DFT results

[r2SCAN] RbNaMg2F6 in Pmm2, #25: volumetric mass density = 3.57 g/cm^3, formation energy ΔEcp relative to the most competing phases = 28 meV atom⁻¹, cohesive energy = 4.55 eV per atom
[r2SCAN] Tl2BaS2 in P-3m1, #164: volumetric mass density = 6.15 g/cm^3, formation energy ΔEcp relative to the most competing phases = 9 meV atom⁻¹, cohesive energy = 3.65 eV per atom